Relaxed structures from a DFT study of Sn on Si's site at the C core of the Frank partial of vacancy type in SiC (P63mc)

They can include metastable forms and reference structures, such as a clean host or a free molecule. Learned potentials proposed many of the starting structures, and made any amorphous part.

The defect in the dipole's cell (C360Si359Sn), relaxed in r2SCAN:
720
Lattice="15.9459 -19.0004 0.0069 16.0182 19.0004 0.1043 0 0 12.3107" pbc="T T T"
Si 19.471 -8.431 0.049
C 14.198 -6.489 0.05
C 21.251 -8.991 0.051
C 19.481 -6.544 0.072
Si 15.983 -5.929 0.068
Si 21.236 -5.864 0.075
C 16.035 -4.059 0.104
C 21.254 -3.998 0.095
C 10.719 -3.714 0.065
Si 17.798 -3.437 0.11
Si 12.558 -3.34 0.102
C 8.989 2.859 0.12
Si 21.249 3.991 0.147
C 10.689 5.603 0.116
Si 7.115 5.76 0.062
C 16.011 5.929 0.123
C 21.275 5.852 0.107
Si 12.458 6.373 0.118
Si 17.77 6.571 0.115
C 7.124 7.663 0.063
C 12.467 8.252 0.096
C 17.767 8.463 0.091
Si 10.66 8.682 0.086
Si 15.99 9.076 0.09
C 10.662 10.563 0.065
C 17.879 -1.564 0.15
C 12.708 -1.516 0.185
Si 11.001 -0.879 0.23
Si 16.139 -0.936 0.16
Si 21.361 -0.913 0.151
C 16.131 0.929 0.192
Si 14.396 1.549 0.206
Si 19.542 1.552 0.223
C 14.297 3.408 0.161
C 19.493 3.422 0.156
Si 10.737 3.743 0.152
Si 16.034 4.056 0.152
C 11.055 0.911 0.288
C 21.278 0.917 0.305
Si 9.239 1.011 0.38
Sn 6.323 0.279 1.15
C 25.255 0.462 1.346
C 8.006 -3.324 1.405
C 2.597 -2.927 1.446
Si 4.414 -2.332 1.426
C 4.284 -0.422 1.365
Si 0.766 0.323 1.428
C 16.774 -16.753 1.471
C 18.613 -14.195 1.522
C 13.23 -14.037 1.501
Si 15.028 -13.487 1.514
Si 20.398 -13.5 1.55
C 15.04 -11.569 1.543
C 9.729 -11.098 1.518
Si 13.284 -10.822 1.536
C 7.945 -8.388 1.501
Si 11.515 -8.148 1.539
C 6.166 -5.675 1.478
Si 7.974 -5.229 1.462
Si 24.228 -1.103 1.539
C 30.876 -0.308 1.538
Si 27.18 0.532 1.479
C 6.334 2.491 1.497
Si 2.656 2.881 1.474
C 20.397 -11.576 1.575
Si 18.603 -10.99 1.562
C 18.596 -9.092 1.581
C 13.266 -8.931 1.555
C 23.924 -8.744 1.601
Si 16.828 -8.454 1.577
Si 22.117 -8.303 1.596
C 16.845 -6.566 1.604
C 22.117 -6.435 1.61
C 11.523 -6.267 1.557
Si 18.61 -5.935 1.614
Si 13.342 -5.833 1.592
Si 23.865 -5.71 1.601
C 18.649 -4.063 1.642
C 13.404 -3.985 1.638
C 23.844 -3.89 1.598
Si 15.187 -3.418 1.649
Si 20.398 -3.403 1.642
Si 9.827 -3.019 1.608
Si 25.496 -2.977 1.592
C 29.102 -2.936 1.567
C 27.362 2.522 1.563
Si 29.183 3.027 1.576
Si 8.05 3.351 1.633
Si 23.876 3.802 1.577
C 8.036 5.245 1.617
C 23.931 5.648 1.589
Si 25.752 6.004 1.601
Si 9.78 6.106 1.646
Si 20.414 6.509 1.643
C 9.798 7.986 1.628
Si 7.981 8.379 1.605
C 15.122 8.421 1.634
C 20.416 8.391 1.622
Si 23.993 8.724 1.609
Si 13.328 8.939 1.631
Si 18.654 9.077 1.625
C 13.317 10.839 1.608
C 18.639 10.975 1.606
Si 11.509 11.297 1.602
Si 22.202 11.415 1.603
Si 16.853 11.628 1.604
C 11.493 13.212 1.589
C 16.83 13.545 1.583
Si 13.213 14.085 1.581
Si 18.624 14.16 1.578
Si 14.961 16.752 1.555
C 15.286 -1.554 1.698
C 20.494 -1.543 1.684
Si 13.56 -0.918 1.724
Si 18.736 -0.937 1.694
Si 16.963 1.562 1.731
C 11.683 3.319 1.703
C 16.898 3.438 1.695
C 22.092 3.361 1.69
Si 13.413 3.988 1.695
Si 18.643 4.056 1.691
C 13.372 5.84 1.662
C 18.641 5.932 1.658
Si 15.126 6.535 1.658
C 9.973 -1.19 1.799
C 13.575 0.925 1.754
C 18.7 0.928 1.751
Si 11.836 1.504 1.804
Si 22.168 1.516 1.882
C 8.792 -0.101 2.064
C 7.355 -0.63 2.724
Si 24.476 1.277 2.832
Si 7.189 -2.534 2.915
Si 3.51 0.297 2.939
C 14.034 -16.692 3.006
Si 15.866 -16.097 3.016
C 15.909 -14.171 3.048
Si 12.379 -13.297 3.044
Si 8.847 -7.851 3.041
C 8.835 -5.953 3.02
Si 5.309 -4.952 3.009
C 5.34 -3.01 2.969
C 1.677 -0.328 2.97
C 28.051 -0.27 3.041
C 3.577 2.24 3.004
Si 5.388 2.96 3.049
Si 17.708 -13.552 3.065
C 17.715 -11.633 3.094
C 12.382 -11.383 3.071
Si 15.94 -10.968 3.088
Si 21.261 -10.878 3.124
Si 10.636 -10.569 3.06
C 15.935 -9.073 3.109
C 21.251 -8.991 3.13
C 10.6 -8.678 3.071
Si 14.178 -8.366 3.101
Si 19.472 -8.431 3.127
Si 24.797 -8.04 3.141
C 14.198 -6.489 3.128
C 19.481 -6.544 3.149
C 24.799 -6.169 3.139
Si 15.983 -5.929 3.146
Si 10.664 -5.575 3.096
Si 26.519 -5.27 3.135
C 10.715 -3.712 3.145
Si 22.992 -3.316 3.136
C 26.49 -3.34 3.129
Si 28.153 -2.335 3.101
C 23.157 -1.42 3.11
Si 29.949 0.355 3.075
C 24.696 3.094 3.095
Si 26.541 3.326 3.112
C 5.369 4.906 3.093
C 26.599 5.248 3.136
Si 7.115 5.759 3.147
Si 23.073 6.331 3.139
C 7.124 7.663 3.143
C 23.076 8.204 3.146
C 10.662 10.563 3.144
C 21.303 10.846 3.144
C 15.971 10.978 3.148
Si 14.172 11.55 3.143
Si 19.536 11.584 3.142
C 14.142 13.491 3.124
C 19.524 13.502 3.12
Si 15.921 14.183 3.119
C 15.89 16.112 3.098
Si 17.71 16.743 3.089
Si 21.236 -5.864 3.152
C 16.035 -4.059 3.182
C 21.254 -3.998 3.172
Si 17.798 -3.437 3.188
Si 12.554 -3.338 3.181
C 17.879 -1.564 3.228
Si 16.14 -0.935 3.238
Si 21.361 -0.913 3.229
C 8.993 2.867 3.193
C 14.297 3.409 3.239
C 19.493 3.422 3.234
Si 10.738 3.745 3.23
Si 21.249 3.991 3.225
Si 16.034 4.056 3.23
C 10.69 5.605 3.192
C 16.011 5.929 3.201
C 21.275 5.852 3.184
Si 12.459 6.374 3.197
Si 17.771 6.571 3.193
C 12.468 8.252 3.174
C 17.767 8.463 3.169
Si 10.66 8.683 3.165
Si 21.32 8.956 3.156
Si 15.99 9.076 3.169
C 12.702 -1.513 3.265
Si 10.992 -0.872 3.312
C 16.131 0.93 3.27
Si 14.396 1.549 3.283
Si 19.542 1.552 3.3
C 11.056 0.917 3.369
C 21.278 0.917 3.382
Si 9.236 1.024 3.475
Si 6.372 0.212 4.308
C 4.49 -0.359 4.422
C 25.254 0.462 4.423
Si 7.973 -5.233 4.545
C 8.002 -3.337 4.494
C 2.621 -2.903 4.523
Si 4.453 -2.309 4.496
Si 0.766 0.322 4.512
C 16.773 -16.752 4.55
C 18.612 -14.196 4.601
C 13.23 -14.037 4.578
Si 15.028 -13.487 4.591
Si 20.397 -13.499 4.634
C 15.04 -11.569 4.621
C 9.729 -11.098 4.596
Si 18.603 -10.99 4.641
Si 13.284 -10.822 4.614
C 13.266 -8.931 4.632
C 7.944 -8.388 4.579
Si 11.514 -8.148 4.616
C 11.523 -6.267 4.634
C 6.164 -5.678 4.555
C 29.103 -2.935 4.645
Si 24.228 -1.103 4.617
C 30.876 -0.307 4.62
Si 27.18 0.532 4.557
C 6.348 2.293 4.554
C 27.361 2.522 4.641
Si 2.656 2.88 4.551
Si 14.962 16.753 4.635
C 20.396 -11.575 4.657
C 18.596 -9.092 4.659
C 23.924 -8.745 4.679
Si 16.829 -8.454 4.655
Si 22.118 -8.303 4.674
C 16.845 -6.566 4.681
C 22.118 -6.435 4.688
Si 18.611 -5.935 4.692
Si 13.342 -5.833 4.669
Si 23.865 -5.71 4.679
C 18.649 -4.063 4.72
C 13.403 -3.985 4.715
C 23.844 -3.89 4.676
Si 15.187 -3.418 4.727
Si 20.398 -3.403 4.72
Si 9.819 -3.016 4.686
Si 25.496 -2.977 4.67
Si 29.182 3.027 4.654
Si 8.04 3.309 4.707
Si 23.876 3.802 4.655
C 8.028 5.221 4.695
C 23.931 5.648 4.666
C 13.373 5.84 4.74
C 18.641 5.932 4.736
Si 25.752 6.004 4.679
Si 9.777 6.097 4.723
Si 15.126 6.535 4.736
Si 20.414 6.509 4.721
C 9.796 7.981 4.705
Si 7.981 8.377 4.684
C 15.123 8.421 4.713
C 20.417 8.391 4.7
Si 23.993 8.723 4.686
Si 13.328 8.94 4.709
Si 18.654 9.077 4.704
C 13.318 10.839 4.686
C 18.64 10.975 4.685
Si 11.509 11.297 4.68
Si 22.201 11.414 4.68
Si 16.856 11.632 4.682
C 11.493 13.213 4.668
C 16.837 13.554 4.661
Si 13.213 14.086 4.659
Si 18.635 14.172 4.655
C 15.286 -1.554 4.775
C 20.495 -1.543 4.761
Si 13.559 -0.916 4.8
Si 18.737 -0.936 4.771
C 13.577 0.926 4.832
C 18.7 0.928 4.829
Si 16.964 1.562 4.808
C 11.684 3.321 4.781
C 16.898 3.439 4.773
C 22.092 3.361 4.768
Si 13.414 3.989 4.773
Si 18.643 4.056 4.768
C 9.954 -1.182 4.877
Si 11.839 1.507 4.882
Si 22.168 1.516 4.96
C 8.773 -0.067 5.127
C 7.288 -0.557 5.704
Si 24.475 1.277 5.909
C 5.346 -3.004 6.047
Si 7.185 -2.514 5.981
C 1.712 -0.324 6.034
Si 3.564 0.306 5.996
C 14.034 -16.691 6.084
Si 15.867 -16.096 6.094
C 15.908 -14.171 6.126
Si 17.707 -13.553 6.142
Si 12.379 -13.296 6.122
C 12.382 -11.383 6.148
Si 10.636 -10.569 6.138
C 10.601 -8.679 6.148
Si 8.848 -7.852 6.119
C 8.836 -5.956 6.099
Si 5.313 -4.948 6.086
C 28.051 -0.27 6.119
C 3.583 2.239 6.079
Si 5.402 2.911 6.104
C 17.714 -11.634 6.172
Si 15.94 -10.968 6.165
Si 21.262 -10.879 6.201
C 15.935 -9.073 6.186
C 21.252 -8.992 6.208
Si 14.179 -8.366 6.178
Si 19.473 -8.432 6.204
Si 24.798 -8.04 6.219
C 14.199 -6.489 6.205
C 19.482 -6.545 6.227
C 24.799 -6.169 6.217
Si 15.984 -5.929 6.223
Si 21.236 -5.864 6.23
Si 10.664 -5.574 6.172
Si 26.52 -5.269 6.213
C 21.254 -3.998 6.25
C 10.715 -3.71 6.22
Si 22.991 -3.316 6.214
C 26.491 -3.34 6.207
Si 28.153 -2.334 6.179
C 23.157 -1.42 6.188
Si 29.949 0.356 6.154
C 24.696 3.095 6.172
Si 26.54 3.326 6.19
C 5.379 4.877 6.158
C 26.599 5.248 6.213
Si 7.116 5.748 6.222
Si 23.073 6.33 6.217
C 7.125 7.656 6.22
C 23.075 8.204 6.223
C 17.768 8.463 6.247
Si 10.659 8.68 6.242
Si 21.32 8.956 6.234
Si 15.991 9.078 6.247
C 10.662 10.562 6.221
C 21.303 10.846 6.222
C 15.973 10.981 6.225
Si 14.173 11.551 6.221
Si 19.537 11.586 6.22
C 14.145 13.493 6.201
C 19.527 13.507 6.198
Si 15.926 14.187 6.197
C 15.898 16.117 6.175
Si 17.723 16.751 6.164
C 16.036 -4.06 6.259
Si 17.798 -3.437 6.265
Si 12.554 -3.338 6.257
C 17.88 -1.564 6.305
C 12.699 -1.513 6.339
Si 16.141 -0.935 6.315
Si 21.361 -0.913 6.306
C 16.133 0.93 6.347
C 8.992 2.864 6.273
C 14.298 3.409 6.316
C 19.493 3.422 6.312
Si 10.737 3.745 6.307
Si 21.248 3.991 6.303
Si 16.035 4.056 6.308
C 10.689 5.604 6.271
C 16.011 5.93 6.279
C 21.275 5.852 6.262
Si 12.458 6.373 6.274
Si 17.771 6.571 6.271
C 12.467 8.252 6.252
Si 10.988 -0.872 6.384
C 11.054 0.917 6.444
Si 14.398 1.55 6.36
Si 19.542 1.552 6.378
C 21.278 0.917 6.46
Si 9.234 1.024 6.551
Si 6.356 0.233 7.366
C 4.491 -0.355 7.503
C 25.253 0.463 7.501
C 16.778 -16.751 7.626
C 6.167 -5.674 7.633
Si 7.974 -5.227 7.618
C 8.004 -3.32 7.561
C 2.626 -2.9 7.601
Si 4.457 -2.305 7.575
Si 0.784 0.325 7.581
Si 27.178 0.532 7.634
C 6.348 2.289 7.635
Si 2.66 2.88 7.626
C 18.614 -14.198 7.676
C 13.229 -14.036 7.656
Si 15.027 -13.486 7.669
Si 20.403 -13.514 7.703
C 15.039 -11.568 7.698
C 20.399 -11.584 7.729
C 9.729 -11.098 7.674
Si 18.605 -10.993 7.717
Si 13.284 -10.822 7.692
C 18.598 -9.094 7.737
C 13.266 -8.931 7.71
Si 16.829 -8.456 7.732
C 7.944 -8.389 7.657
Si 11.515 -8.149 7.693
C 11.524 -6.268 7.71
Si 13.343 -5.833 7.745
Si 25.496 -2.977 7.748
C 29.106 -2.934 7.722
Si 24.228 -1.103 7.694
C 30.886 -0.306 7.693
C 27.361 2.522 7.718
Si 29.182 3.028 7.731
Si 23.876 3.802 7.733
C 23.931 5.648 7.744
C 11.494 13.213 7.745
C 16.84 13.556 7.739
Si 13.215 14.087 7.737
Si 18.638 14.174 7.733
Si 14.967 16.755 7.71
C 23.924 -8.747 7.756
Si 22.118 -8.302 7.751
C 16.846 -6.567 7.759
C 22.118 -6.435 7.766
Si 18.611 -5.935 7.769
Si 23.865 -5.71 7.756
C 18.649 -4.063 7.797
C 13.405 -3.985 7.79
C 23.843 -3.89 7.753
Si 15.189 -3.418 7.803
Si 20.398 -3.403 7.797
Si 9.824 -3.013 7.762
C 20.495 -1.543 7.839
Si 18.736 -0.936 7.849
Si 8.04 3.307 7.786
C 22.092 3.361 7.846
Si 18.643 4.056 7.846
C 8.028 5.218 7.773
C 13.373 5.84 7.817
C 18.641 5.932 7.814
Si 25.752 6.004 7.757
Si 9.777 6.096 7.801
Si 15.126 6.536 7.813
Si 20.415 6.509 7.799
C 9.796 7.98 7.783
Si 7.981 8.375 7.761
C 15.123 8.422 7.79
C 20.417 8.392 7.777
Si 23.993 8.723 7.764
Si 13.328 8.94 7.786
Si 18.654 9.078 7.781
C 13.318 10.84 7.763
C 18.641 10.977 7.763
Si 11.51 11.297 7.757
Si 22.202 11.415 7.758
Si 16.857 11.633 7.76
C 15.287 -1.554 7.85
Si 13.562 -0.917 7.874
C 13.579 0.925 7.907
C 18.7 0.928 7.907
Si 16.964 1.562 7.886
C 11.684 3.32 7.858
C 16.898 3.438 7.85
Si 13.414 3.989 7.85
C 9.961 -1.182 7.952
Si 11.84 1.506 7.955
Si 22.167 1.516 8.038
C 8.778 -0.066 8.187
C 7.294 -0.553 8.74
Si 24.475 1.277 8.987
C 5.35 -3 9.126
Si 7.188 -2.512 9.053
C 1.712 -0.323 9.111
Si 3.562 0.307 9.076
C 14.035 -16.691 9.16
Si 15.867 -16.096 9.169
C 15.909 -14.171 9.202
Si 17.707 -13.553 9.217
Si 12.379 -13.296 9.2
C 17.714 -11.634 9.248
C 12.382 -11.383 9.226
Si 15.94 -10.968 9.242
Si 10.636 -10.569 9.216
C 10.601 -8.679 9.226
Si 8.849 -7.854 9.194
C 8.839 -5.958 9.171
Si 10.667 -5.576 9.247
Si 5.315 -4.947 9.164
C 28.051 -0.269 9.194
Si 29.949 0.356 9.226
C 3.583 2.239 9.158
Si 5.401 2.914 9.183
C 5.378 4.878 9.235
Si 17.724 16.751 9.241
Si 21.262 -10.879 9.275
C 15.935 -9.073 9.264
C 21.252 -8.992 9.284
Si 14.178 -8.366 9.256
Si 19.472 -8.432 9.282
Si 24.798 -8.04 9.296
C 14.199 -6.489 9.282
C 19.481 -6.544 9.305
C 24.799 -6.169 9.294
Si 15.984 -5.929 9.301
Si 21.236 -5.864 9.308
Si 26.52 -5.269 9.29
C 16.035 -4.059 9.336
C 21.254 -3.998 9.328
C 10.72 -3.714 9.294
Si 17.798 -3.437 9.343
Si 12.559 -3.34 9.332
Si 22.991 -3.316 9.291
C 26.491 -3.34 9.283
Si 28.153 -2.334 9.255
C 23.156 -1.42 9.266
C 24.696 3.095 9.25
Si 26.541 3.326 9.267
C 26.599 5.248 9.291
C 10.689 5.602 9.348
Si 7.115 5.748 9.299
C 21.275 5.852 9.34
Si 23.073 6.33 9.295
Si 17.771 6.571 9.349
C 7.125 7.656 9.297
C 23.075 8.204 9.302
C 12.467 8.251 9.329
C 17.768 8.464 9.324
Si 10.659 8.68 9.319
Si 21.32 8.957 9.312
Si 15.991 9.078 9.324
C 10.662 10.562 9.298
C 21.303 10.847 9.3
C 15.973 10.981 9.303
Si 14.173 11.551 9.298
Si 19.538 11.587 9.297
C 14.145 13.493 9.278
C 19.529 13.509 9.276
Si 15.926 14.188 9.274
C 15.899 16.118 9.252
C 17.879 -1.564 9.383
C 12.71 -1.515 9.413
Si 16.14 -0.935 9.392
Si 21.361 -0.913 9.384
C 16.132 0.93 9.425
Si 14.396 1.549 9.438
C 8.993 2.861 9.352
C 14.297 3.409 9.394
C 19.493 3.422 9.389
Si 10.737 3.743 9.385
Si 21.249 3.991 9.38
Si 16.034 4.056 9.385
C 16.011 5.929 9.356
Si 12.458 6.373 9.351
Si 11.003 -0.875 9.457
C 11.06 0.915 9.517
C 21.278 0.917 9.538
Si 19.542 1.552 9.456
Si 9.243 1.019 9.615
Si 6.361 0.219 10.411
C 8.017 -3.342 10.627
C 4.49 -0.358 10.589
C 25.255 0.462 10.578
C 16.774 -16.751 10.702
C 13.23 -14.037 10.734
Si 15.028 -13.487 10.746
C 7.945 -8.387 10.734
C 6.168 -5.674 10.711
Si 7.979 -5.237 10.69
C 2.624 -2.901 10.68
Si 4.456 -2.306 10.654
Si 0.764 0.324 10.652
Si 27.18 0.532 10.711
C 6.347 2.296 10.719
Si 2.657 2.881 10.703
C 18.612 -14.195 10.752
Si 20.396 -13.497 10.773
C 15.04 -11.569 10.776
C 20.395 -11.574 10.802
C 9.729 -11.098 10.751
Si 18.603 -10.989 10.793
Si 13.284 -10.822 10.769
C 18.596 -9.091 10.814
C 13.266 -8.93 10.787
C 23.924 -8.745 10.833
Si 16.828 -8.454 10.81
Si 22.118 -8.303 10.828
Si 11.515 -8.149 10.771
C 16.845 -6.566 10.837
C 22.118 -6.435 10.843
C 11.524 -6.268 10.788
Si 18.61 -5.935 10.847
Si 13.343 -5.834 10.823
Si 23.865 -5.71 10.833
C 23.844 -3.89 10.831
Si 9.834 -3.022 10.835
Si 25.496 -2.977 10.825
C 29.103 -2.935 10.799
Si 24.228 -1.103 10.772
C 30.875 -0.306 10.765
C 27.361 2.522 10.796
Si 29.183 3.027 10.808
Si 23.876 3.802 10.811
C 23.931 5.648 10.822
Si 25.752 6.004 10.835
Si 7.981 8.377 10.837
Si 23.993 8.724 10.842
C 13.318 10.839 10.84
C 18.64 10.976 10.84
Si 11.509 11.297 10.834
Si 22.202 11.415 10.836
Si 16.856 11.632 10.837
C 11.494 13.213 10.822
C 16.839 13.555 10.817
Si 13.213 14.086 10.814
Si 18.637 14.174 10.811
Si 14.962 16.754 10.786
C 18.649 -4.063 10.875
C 13.405 -3.985 10.869
Si 15.188 -3.419 10.881
Si 20.398 -3.403 10.875
C 15.287 -1.555 10.929
C 20.494 -1.543 10.917
Si 18.736 -0.937 10.926
Si 8.041 3.308 10.864
C 11.683 3.318 10.936
C 16.898 3.438 10.928
C 22.092 3.361 10.923
Si 13.413 3.988 10.928
Si 18.643 4.056 10.924
C 8.028 5.219 10.851
C 13.372 5.839 10.895
C 18.641 5.932 10.891
Si 9.777 6.097 10.879
Si 15.126 6.535 10.891
Si 20.414 6.509 10.877
C 9.796 7.981 10.861
C 15.122 8.421 10.867
C 20.417 8.392 10.855
Si 13.328 8.939 10.864
Si 18.654 9.077 10.859
C 9.991 -1.193 11.021
Si 13.561 -0.918 10.954
C 13.577 0.924 10.987
C 18.7 0.928 10.984
Si 11.838 1.503 11.034
Si 16.963 1.562 10.964
Si 22.168 1.516 11.115
C 8.808 -0.097 11.24
C 7.372 -0.642 11.682
Si 7.2 -2.539 12.111
Si 3.504 0.298 12.147
Si 24.476 1.277 12.065
C 14.035 -16.691 12.238
Si 15.867 -16.097 12.247
Si 5.314 -4.947 12.243
C 5.347 -2.995 12.205
C 1.673 -0.327 12.175
C 3.579 2.241 12.238
C 15.909 -14.171 12.281
Si 17.708 -13.552 12.296
Si 12.38 -13.297 12.277
C 17.715 -11.633 12.326
C 12.382 -11.383 12.304
Si 15.94 -10.968 12.32
Si 10.636 -10.569 12.293
C 15.935 -9.072 12.342
C 10.601 -8.679 12.304
Si 14.178 -8.366 12.334
Si 8.848 -7.852 12.274
C 8.837 -5.955 12.252
Si 10.666 -5.576 12.328
Si 28.153 -2.335 12.333
C 23.157 -1.42 12.343
C 28.051 -0.27 12.273
Si 29.949 0.355 12.305
Si 5.388 2.971 12.251
C 24.696 3.094 12.328
Si 26.541 3.326 12.345
C 5.368 4.911 12.301
C 15.89 16.113 12.329
Si 17.71 16.745 12.317
Si 21.261 -10.877 12.353
Si 24.797 -8.04 12.373
C 24.799 -6.169 12.371
Si 26.519 -5.269 12.367
Si 22.991 -3.316 12.369
C 26.49 -3.34 12.361
C 26.599 5.248 12.369
Si 23.073 6.331 12.372
C 23.076 8.205 12.379
Si 21.32 8.956 12.389
C 21.303 10.847 12.377
C 15.971 10.978 12.379
Si 14.172 11.55 12.375
Si 19.537 11.586 12.375
C 14.142 13.491 12.355
C 19.527 13.507 12.354
Si 15.922 14.183 12.352
